## the gas-phase dissociation TiBr → Ti + Br
r²SCAN-D4//ωB97X-D3(BJ) results
remark: not checked against measurements; includes a large, rough spin-orbit shift; a ground state's spin is unsure
bond dissociation energy (BDE) at 0 K: 4.53 eV

## vapor-phase elimination of atomic Cl from SbCl₃(PH₃) to give SbCl₂(PH₃)
PBE0-D3(BJ)//ωB97X-D3(BJ) results
remark: not checked against measurements
bond dissociation energy (BDE) at 0 K: 3.38 eV

## vapor-phase elimination of atomic H from BiH₂ to give BiH
ωB97M-V//ωB97X-D3(BJ) results
remark: not checked against measurements
bond dissociation energy (BDE) at 0 K: 2.17 eV

## the gas-phase dissociation HfF2(NMe2) → HfF2 + NMe2
B2GP-PLYP-D3(BJ)//ωB97X-D3(BJ) results
remark: not checked against measurements; the spin-orbit correction may lower a closed shell slightly too much
bond dissociation energy (BDE) at 0 K: 4.02 eV

## gas-phase dissociation BMe(PH3) → BMe + PH3
ωB97M-V//ωB97X-D3(BJ) results
remark: not checked against measurements; a ground state's spin is unsure
bond dissociation energy (BDE) at 0 K: 0.00 eV

## the gas-phase dissociation MoF5(NHtBu) → MoF4(NHtBu) + F
PBE0-D3(BJ)//ωB97X-D3(BJ) results
remark: not checked against measurements
bond dissociation energy (BDE) at 0 K: 3.13 eV

## gas-phase dissociation InH3(OMe2) → InH3 + Me2O
r²SCAN-D4//ωB97X-D3(BJ) results
remark: not checked against measurements
bond dissociation energy (BDE) at 0 K: 0.59 eV

## gas-phase dissociation ZrCl2(NMe2) → ZrCl2 + NMe2
B2GP-PLYP-D3(BJ)//ωB97X-D3(BJ) results
remark: not checked against measurements
bond dissociation energy (BDE) at 0 K: 4.23 eV

## gas-phase dissociation MgCpBr → MgCp + Br
r²SCAN-D4//ωB97X-D3(BJ) results
remark: not checked against measurements
bond dissociation energy (BDE) at 0 K: 4.26 eV

## gas-phase dissociation SiMe(vinyl) → Si(vinyl) + CH3
B2GP-PLYP-D3(BJ)//ωB97X-D3(BJ) results
remark: not checked against measurements
bond dissociation energy (BDE) at 0 K: 3.11 eV

## vapor-phase elimination of atomic H from SO(OH)₂ to give SO₂(OH), parent molecule: sulfurous acid
r²SCAN-D4//ωB97X-D3(BJ) results
remark: not checked against measurements
bond dissociation energy (BDE) at 0 K: 3.40 eV

## cleavage of the Ni(C₂H₄)(CO)₂–CO bond in gas-phase Ni(C₂H₄)(CO)₃
B2GP-PLYP-D3(BJ)//ωB97X-D3(BJ) results
remark: not checked against measurements
bond dissociation energy (BDE) at 0 K: 1.27 eV

## vapor-phase elimination of atomic Cl from AlCl₂(SH) to give AlCl(SH)
B2GP-PLYP-D3(BJ)//ωB97X-D3(BJ) results
remark: not checked against measurements
bond dissociation energy (BDE) at 0 K: 4.91 eV

## gas-phase dissociation GaMe2(NSi2H6) → GaMe(NSi2H6) + CH3
B2GP-PLYP-D3(BJ)//ωB97X-D3(BJ) results
remark: not checked against measurements
bond dissociation energy (BDE) at 0 K: 3.20 eV

## gas-phase dissociation AlH2(iBu) → AlH2 + iBu
B2GP-PLYP-D3(BJ)//ωB97X-D3(BJ) results
remark: not checked against measurements
bond dissociation energy (BDE) at 0 K: 3.26 eV

## the gas-phase dissociation SiPh(OMe)2 → Si(OMe)2 + Ph
r²SCAN-D4//ωB97X-D3(BJ) results
remark: not checked against measurements
bond dissociation energy (BDE) at 0 K: 2.21 eV

## vapor-phase elimination of atomic Br from ZnFBr to give ZnF
PBE0-D3(BJ)//ωB97X-D3(BJ) results
remark: not checked against measurements
bond dissociation energy (BDE) at 0 K: 3.81 eV

## vapor-phase elimination of atomic Cl from FeCl₂(CO)₂ to give FeCl(CO)₂
PBE0-D3(BJ)//ωB97X-D3(BJ) results
remark: not checked against measurements; a ground state's spin is unsure
bond dissociation energy (BDE) at 0 K: 3.28 eV

## the gas-phase dissociation SiMe3(NHtBu) → SiMe3 + NHtBu
r²SCAN-D4//ωB97X-D3(BJ) results
remark: not checked against measurements
bond dissociation energy (BDE) at 0 K: 4.02 eV

## the gas-phase dissociation InMe2(SiMe3) → InMe2 + SiMe3
PBE0-D3(BJ)//ωB97X-D3(BJ) results
remark: not checked against measurements
bond dissociation energy (BDE) at 0 K: 2.55 eV

## gas-phase dissociation AlH2(hmds) → AlH(hmds) + H, hmds: bis(trimethylsilyl)amido
PBE0-D3(BJ)//ωB97X-D3(BJ) results
remark: not checked against measurements
bond dissociation energy (BDE) at 0 K: 3.39 eV

## gas-phase dissociation SiMeCl3 → SiMeCl2 + Cl
B2GP-PLYP-D3(BJ)//ωB97X-D3(BJ) results
remark: not checked against measurements
bond dissociation energy (BDE) at 0 K: 4.73 eV

## the gas-phase dissociation SnEtCl → SnCl + C2H5
CCSD(T)//ωB97X-D3(BJ) results
remark: not checked against measurements
bond dissociation energy (BDE) at 0 K: 2.20 eV

## the gas-phase dissociation IrOF2 → IrOF + F
r²SCAN-D4//ωB97X-D3(BJ) results
remark: not checked against measurements
bond dissociation energy (BDE) at 0 K: 3.58 eV